disilver sulfide (Cmcm), I atom occupying a S lattice site (I_{S}), substitution level 1/8; MACE-MPA-0 (machine-learned potential); energy of substitution: 0.4 eV